Sn on Zn's site next to a vacancy of O in wurtzite ZnO [P63mc] (charge +2, atom: O with 3 Zn at 2.03 to 2.04 Å and 1 Sn at 2.06 Å, 2.1 Å from the defect) was studied in r²SCAN ΔSCF (remark: such values missed their lab check), where its O 1s core-level binding energy shift from the defect-free crystal equals 1.16 eV, its initial-state contribution to the O 1s core-level shift relative to the perfect crystal equals 1.34 eV and its final-state contribution to the O 1s core-level shift relative to the perfect crystal equals -0.18 eV. Within PBEsol (partly with r²SCAN force constants) + T-matrix and Boltzmann transport, Ni_Sn in cassiterite (tin(IV) oxide) (neutral charge state, defect density 1×10²⁰ cm⁻³) (remark: the same calculation in r2SCAN missed its lab check) is found to have a defect contribution to the mean phonon scattering rate at 1.5 THz of 0.78 ns⁻¹, a defect contribution to the mean phonon scattering rate at 2 THz of 2.6 ns⁻¹, a defect contribution to the mean phonon scattering rate at 3 THz of 43 ns⁻¹, a defect contribution to the mean phonon scattering rate at 4 THz of 63 ns⁻¹, a defect contribution to the mean phonon scattering rate at 6 THz of 79 ns⁻¹ and a defect contribution to the mean phonon scattering rate at 8 THz of 81 ns⁻¹. Within transition-state theory on HSE06-D3(BJ)//r²SCAN+rVV10 with a ωB97M-V cluster correction, the etch step (*O)2SiF2 + CHF3(g) → (*O)SiF3 + *OCHF2 (CHF3 breaking the Si-O back bond) on F-terminated α-quartz SiO₂(0001) (9.7 F/nm²) (computational cell spanning 1.44 nm² in the surface plane) (remark: r2SCAN+rVV10 missed its lab check on barriers) is found to have a decadic logarithm of the barrier-crossing frequency per vacant site in s⁻¹ from the gas at 1 Torr and 25 °C of -50.5, a decadic logarithm of the barrier-crossing frequency per vacant site in s⁻¹ from the gas at 1 Torr and 250 °C of -28.5, a decadic logarithm of the barrier-crossing frequency per vacant site in s⁻¹ from the gas at 1 Torr and 600 °C of -16.6, a log10 of the rate constant in s⁻¹ for reaction from the adsorbed state at 25 °C of -42.0 and a log10 of the rate constant in s⁻¹ for reaction from the adsorbed state at 250 °C of -19.4. a layer of atomic bromine adsorbed on the silicon-terminated (101̄1) face of hexagonal MoSi₂ (1.07 nm² of surface per periodic cell) was studied in rev-vdW-DF2, where its work function for an areal density of 0.9 adsorbates per nm² equals 4.91 eV, its adsorbate Bader charge, averaged over the adlayer, at 0.9 adsorbates/nm² equals -0.56 e, its work function for an areal density of 2.8 adsorbates per nm² equals 4.98 eV, its adsorbate Bader charge, averaged over the adlayer, at 2.8 adsorbates/nm² equals -0.58 e, its work function for an areal density of 3.7 adsorbates per nm² equals 4.91 eV and its adsorbate Bader charge, averaged over the adlayer, at 3.7 adsorbates/nm² equals -0.57 e. an isolated neutral Al–S atom pair (lowest-energy state found, zero impact parameter, as a function of c.m. collision energy) was studied in scalar-relativistic ωB97M-V (remark: not checked against measurements), where its distance of closest approach r0 at E = 1 eV equals 1.552 Å, its distance of closest approach r0 at E = 3 eV equals 1.496 Å, its distance of closest approach r0 at E = 10 eV equals 1.362 Å, its distance of closest approach r0 at E = 30 eV equals 1.154 Å, its distance of closest approach r0 at E = 100 eV equals 0.851 Å and its distance of closest approach r0 at E = 300 eV equals 0.613 Å. the bimolecular gas-phase abstraction step H + Ti(CH₃)Cl₃ → Ti(CH₃)Cl₂ + HCl was studied in ωB97X-D3(BJ), where its entropy of activation at 298 K and 1 bar (doublet pathway, from separated reactants) equals -83.4 J/(mol K) and its zero-point vibrational energy contribution to the enthalpy of activation from separated reactants along the doublet path equals 6.0 kJ/mol. Within ωB97M-V/SMD//B3LYP-D4, the reaction of aqueous HF with Si(GeH₃)(OH)₂-H (a cluster model of SiGe) that breaks the Si-H bond (associative pathway, 3 additional explicit waters, etchant concentration 1 mol/L) (remark: this method missed its lab check) is found to have a ΔE‡_elec(gas) contribution to ΔG‡ (25 °C) of -12.7 kJ/mol, a continuum solvation component of the Gibbs free energy barrier at 25 °C of 25.6 kJ/mol, a ZPE contribution to ΔG‡ at 25 °C of 4.1 kJ/mol, a thermal enthalpy part of the Gibbs energy barrier at 25 °C of -1.9 kJ/mol and a ΔG‡ − ΔH‡ at 25 °C (entropic term, −TΔS‡) of 53.6 kJ/mol. the aqueous cleavage of the Si-H bond of Si(SiH3)3-H (a cluster model of silicon) by HF2⁻ with NH4⁺ (3 further explicit waters, etchant at 1 mol/L, its parts already together, associative path) was studied in LC-ωPBE-D3(BJ)/SMD//B3LYP-D4 (remark: this method missed its lab check; the change with temperature is unreliable), where its log₁₀(k_TST/s⁻¹) per bond (80 °C, [preassociated etchant] = 1 M) equals -2.0. octafluorocyclobutane adsorbed on Ru(0001), with a full layer of H in fcc hollows (coverage 0.99 × 10¹⁴ cm⁻², molecular state) was studied in r²SCAN+rVV10 (remark: not checked against measurements), where its binding energy to the surface (negative if bound) equals -0.40 eV. Within PBE0-D3(BJ), the gas-phase reaction Zn(dmamp)2 → Zn(dmamp) + dmamp (dmamp: 1-dimethylamino-2-methyl-2-propoxo) (remark: not checked against measurements) is found to have a bond-breaking enthalpy at 298 K of 388.7 kJ/mol and a ΔS(298 K, 1 bar) for the reaction of 232 J/(mol K). Within harmonic transition-state theory on optB88-vdW//rev-vdW-DF2, *CoH(PF₂)(PF₃)₂ → *Co(PF₂)(PF₃)₂ + *H on the Al/Co-terminated CoAl(110) facet (remark: the same calculation in rev-vdW-DF2 missed its lab check on barriers; the program warned about an electronic state) is found to have a log10(kf/s⁻¹) at 200 °C of 12.3, a log10(kf/s⁻¹) at 300 °C of 12.5, a log10(kf/s⁻¹) at 400 °C of 12.6 and a log10(k_rev/s⁻¹) at 300 °C, per site at unit coverages of 10.2. Within transition-state theory on rev-vdW-DF2//r²SCAN+rVV10, the reaction [C6H5S]* + Mo(CO)6 → [C6H5S]Mo(CO)5* + CO at a full inhibitor layer of benzenethiol (bound by PhSH + OH* → C6H5S* + H2O; 2.7 per nm²) on amorphous Al₂O₃ with 7.2×10¹⁴ OH/cm² (in-plane cell area 1.11 nm², pressure of the gas 10 Pa) (remark: not checked against measurements; from a constrained structure, not a true saddle; one patch of a glass that a learned potential made; the slab has a lower form; with estimated vibrations) is found to have an Arrhenius activation energy at 250 °C, relative to the adsorbed state of 1.37 eV, a log10 of the surface reaction rate constant relative to the adsorbed state, k in s⁻¹, T = 250 °C of -0.9, a log10 of the backward rate constant (s⁻¹) at 250 °C of 6.4 and a log10 of the reactive uptake coefficient at 250 °C of -11.2. the reaction Ir(EtCp)(chd)* → Ir(cyclo[CH2CHCHCHCHCH])(EtCp)* + H* on Ir(211) (chd: 1,3-cyclohexadiene) was studied in optB88-vdW//rev-vdW-DF2 (remark: the same calculation in rev-vdW-DF2 missed its lab check; DFT didn't follow the whole path), where its activation barrier relative to the adsorbed reactant equals 0.11 eV and its ETS relative to the gas-phase reactant equals -4.73 eV. Within rev-vdW-DF2, Co(CH3NC(CH3)NCH2)(Me-amd) adsorbed on Co(0001) (Me-amd: N,N'-dimethylacetamidinate) (remark: this method missed its lab check) is found to have a ΔEf [Co(s), CH₄(g), NH₃(g), H₂(g) reference] of 7.67 eV. Within ωB97M-V//ωB97X-D3(BJ), the gas-phase electron-impact dissociative ionization e + P(O)H₂ → PH₂⁺ + O + 2e (remark: not checked against measurements) is found to have a thermochemical threshold Eth(0 K) of 14.30 eV. AlAu [P2₁/m] was studied in r2SCAN meta-GGA, where its lattice parameter a equals 6.3251 Å, its unit-cell edge length b equals 3.4262 Å and its lattice parameter c equals 6.3448 Å. Within RPBE on r²SCAN+rVV10 geometries, a short-circuited Mo(110)/Hf₀.₅Zr₀.₅O₂(001)/Mo(110) capacitor with a polar Pca2_1 film (ordered-alloy slab of 8 cation planes, bcc Mo strained to fit the slab, abrupt single-domain approximation, all terminating cations at the upper interface exchanged for Al with 1/2 O taken out there for each, upward polarization with respect to cubic fluorite) (remark: the same calculation in HSE06 missed its lab check) is found to have an n-type Schottky barrier with polarisation pointing away from the interface of 1.37 eV, a Schottky barrier for electrons ΦBn (P toward the contact) of 0.85 eV, a hole barrier height for polarization directed away from the interface of 2.76 eV and a Φp (P pointing toward the interface) of 3.28 eV. An O atom (neighbours Ga at 2.11 Å (which has 5 O), In at 2.11 Å (6 O), In at 2.22 Å (5 O), In at 2.28 Å (7 O)) in a-InGaO (In:Ga = 1:1) (pristine structure from quench run 4, 1 eV line broadening, absolute energy scale set by the measured peak of ZnO) was studied in r²SCAN with a full core hole (remark: such values missed their lab check; a learned potential made the glass), where its O K-edge absorption threshold (taken at a cross-section of 0.25 Mb) equals 531.75 eV, its centre of gravity of the oxygen K-edge X-ray absorption spectrum over 528–548 eV equals 538.06 eV, its energy of the 1st of 2 peaks in the oxygen K-edge X-ray absorption spectrum equals 533.6 eV and its O K-edge absorption peak energy (2nd of 2 peaks) equals 538.1 eV. a single W adatom on a 1-ML pseudomorphic Ta overlayer on Mo(110) was studied in DFT (PBEsol) (remark: not checked against measurements; the added element's arrangement is assumed), where its adatom migration barrier for hopping in the most favorable direction equals 0.620 eV. Within r2SCAN meta-GGA, an O atom (bonded to 4 In at 2.13 to 2.27 Å) in a-InZnO (In:Zn = 2:1) (defect-free, melt-quenched sample 1) (remark: such values missed their lab check; a learned potential made the glass; the sign means little, as η is near 1) is found to have a ¹⁷O NMR quadrupolar coupling parameter C_Q of -3.49 MHz and an asymmetry parameter of the nuclear quadrupole interaction of 0.96. Within HSE06 on r²SCAN geometries, an O atom (neighbours Ga at 1.85 Å (which has 4 O), Ga at 1.87 Å (4 O), In at 2.21 Å (5 O); 2.94 Å from the defect) at an O vacancy (charge 0; the missing O was bonded to 2 In and 1 Ga; nearest metals Ga at 1.8 Å, In at 1.8 Å, In at 2.7 Å, Ga at 2.9 Å and Zn at 3.3 Å) in InGaZnO₄ in a low-density amorphous state at 5.53 g/cm³ (remark: such values missed their lab check; a learned potential made the glass) is found to have a ¹⁷O NMR quadrupolar coupling parameter C_Q of 5.09 MHz and an asymmetry parameter of the nuclear quadrupole interaction of 0.68. The reaction Al(acac)3* → Al vacancy + Al(acac)3(g) at a top Al atom (originally bonded to 5 F) on α-AlF3(11-20) (1.39 nm² cell) was studied in HSE06-D3(BJ)//r²SCAN+rVV10 (remark: not checked against measurements; a state may be metastable), where its ΔE_des of the etch product equals 4.09 eV. Within LC-ωPBE-D3(BJ)/SMD//B3LYP-D4 with no outer waters and a literature proton hydration energy, the aqueous half-reaction [Ru(NH3)2(H2O)4]³⁺ + e⁻ ⇌ [Ru(NH3)2(H2O)4]²⁺ (remark: the same calculation in ωB97M-V/SMD missed its lab check; the method's mean absolute error on like measurements is 0.44 V) is found to have a standard electrode potential relative to the standard hydrogen electrode (SHE) of 0.50 V. F⁻ attack on a Ge(SiH₃)F₂-SiH₃ cluster representing SiGe with Ge–Si bond rupture in aqueous medium (associative pathway, 3 additional explicit waters, etchant concentration 1 mol/L) was studied in ωB97M-V/SMD//B3LYP-D4 (remark: this method missed its lab check; in ωB97M-V/SMD it lies below a neighboring minimum, so is no barrier from that side), where its fourth transition-state free energy with respect to infinitely separated reactants (hydrogen transfer, 25 °C) equals 123.9 kJ/mol. Nᵢ in beta-trisilicon tetranitride [P6₃/m] (μ_tot(q = 0) = 1 μB, μ_tot(q = -1) = 0 μB, q = 0 in a metastable atomic configuration) was studied in HSE06 hybrid DFT (remark: such values missed their lab check), where its Franck–Condon relaxation energy in charge state 0 after a vertical transition from charge state -1 equals 1.49 eV, its dimensionless Huang–Rhys coupling constant S for the defect relaxing in charge state 0 from its charge -1 geometry equals 31, its effective phonon energy ħΩ in charge state 0, along the 0/-1 configuration coordinate equals 44 meV, its Franck–Condon relaxation energy in charge state -1 after a vertical transition from charge state 0 equals 1.66 eV, its dimensionless Huang–Rhys coupling constant S for the defect relaxing in charge state -1 from its charge 0 geometry equals 31 and its effective phonon energy ħΩ in charge state -1, along the 0/-1 configuration coordinate equals 50 meV. Within RPBE, the a fault with a vector of about [0.66 -0.34 0.19], which began as the Al-rich antiphase boundary on (1 1 1) with displacement vector 1/2[1 -1 1] in CsCl-type RhAl (remark: not checked against measurements; it slid to another displacement vector as it relaxed) is found to have an antiphase boundary energy at the chemical potential of elemental Al of 0.118 J/m^2. Within HSE06 hybrid DFT, the V_O–V_O pair in zircon-type hafnium(IV) silicate (energetically preferred configuration in each charge state) (remark: its two charges lie on unlike sites or axes; a charge isn't stable at this strain; not checked against measurements) is found to have a (+4/+2) charge transition level above the VBM at -2% biaxial strain in the (001) plane of 3.297 eV. Zn_Ge in germanium (Ge) was studied in r2SCAN meta-GGA, where its nearest-neighbour Zn–Ge distance, charge state -1 equals 2.37 Å and its zinc displacement from the lattice site in the -1 charge state equals 0.03 Å. Within CCSD(T)//PBE0-D3(BJ), the gas-phase reaction GeCl4 + NH3 → GeCl3(NH2) + HCl (remark: not checked against measurements) is found to have an enthalpy change of the reaction at 298 K of 33.1 kJ/mol. an isolated neutral Ru–Te atom pair (energetically most favorable electronic state identified) was studied in scalar-relativistic r²SCAN, where its ε_HOMO(R = 0.8 Å) equals -4.63 eV, its ε_HOMO(R = 0.9 Å) equals -4.18 eV, its ε_HOMO(R = 1 Å) equals -4.69 eV, its ε_HOMO(R = 1.1 Å) equals -4.47 eV, its ε_HOMO(R = 1.2 Å) equals -4.80 eV and its ε_HOMO(R = 1.3 Å) equals -4.35 eV. Within HSE06 on r²SCAN geometries, an O atom (bonded to 2 In and 1 Ga; 2.80 Å from the defect) at interstitial H (charge +1; as a hydroxyl; nearest metals Zn at 2.4 Å, Zn at 2.5 Å, Zn at 2.6 Å, In at 2.8 Å and In at 3.6 Å) in non-crystalline In–Ga–Zn oxide with [In]:[Ga]:[Zn] = 4:2:3 (remark: such values missed their lab check; a learned potential made the glass; includes a lasting rearrangement of the glass) is found to have a ¹⁷O NMR quadrupolar coupling parameter C_Q of 5.80 MHz. gaseous IrO (name: iridium monoxide) was studied in PBE0-D3(BJ)//ωB97X-D3(BJ) (remark: the doublet is spin-contaminated, so the true gap may differ much; a ground state's spin is unsure), where its ΔE_elec (doublet − quartet) equals 0.25 eV.